formula; system; functional; remark; Bader charge of the Ti atom [e]; total Bader charge of the ligands [e]; outward displacement of the Ti atom [Å]; length of the Ti atom's shortest bond to the surface [Å]; number of the Ti atom's remaining bonds to the surface
pristine rutile TiO₂(110); "top Ti atom (originally bonded to 5 O) carrying 2 dmae (the surface has 2 H on its O atoms; dmae = 2-dimethylaminoethoxide), 1.15 nm² cell"; r2SCAN+rVV10; "a state may be metastable; crowded by its periodic images; sensitive to the slab's thickness"; 2.34; -1.01; 1.12; 1.96; 4